Simulation summary

Crystal & Symmetry & Method & Result \\
\hline
orthorhombic Cu$_3$VSe$_2$S$_2$ & #35 & HSE06 & valence band complexity factor N$_v$*K* from HSE06 0.9; smallest principal hole effective mass (HSE06) 0.64 m0; HSE06 hole effective mass along the heaviest direction 0.81 m0; min[E$_{VB1}$(k) − E$_{VB2}$(k)] for the top two valence bands near the VBM (HSE06) 0.07 eV; assured hole complexity factor calculated with the HSE06 hybrid functional 0.9; assured hole density-of-states effective mass (HSE06) 0.69 m0 \\
In2SnSe4 & C2/m & HSE06 & valence band complexity factor N$_v$*K* from HSE06 1.6; smallest principal hole effective mass (HSE06) 0.16 m0; HSE06 hole effective mass along the heaviest direction 1.50 m0; min[E$_{VB1}$(k) − E$_{VB2}$(k)] for the top two valence bands near the VBM (HSE06) 1.48 eV; assured hole complexity factor calculated with the HSE06 hybrid functional 1.6; assured hole density-of-states effective mass (HSE06) 0.37 m0 \\
orthorhombic Ga$_3$PSe$_3$ & #31 & HSE06 & valence band complexity factor N$_v$*K* from HSE06 3.3; smallest principal hole effective mass (HSE06) 0.30 m0; min[E$_{VB1}$(k) − E$_{VB2}$(k)] for the top two valence bands near the VBM (HSE06) 0.04 eV; assured hole complexity factor calculated with the HSE06 hybrid functional 3.3; assured hole density-of-states effective mass (HSE06) 1.72 m0; n-type Fermi surface complexity factor N$_v$*K* from HSE06 1 \\
orthorhombic Zn$_2$VN$_3$ & #36 & HSE06 & valence band complexity factor N$_v$*K* from HSE06 1.9; smallest principal hole effective mass (HSE06) 0.67 m0; HSE06 hole effective mass along the heaviest direction 2.37 m0; min[E$_{VB1}$(k) − E$_{VB2}$(k)] for the top two valence bands near the VBM (HSE06) 0.65 eV; assured hole complexity factor calculated with the HSE06 hybrid functional 1.9; assured hole density-of-states effective mass (HSE06) 1.81 m0 \\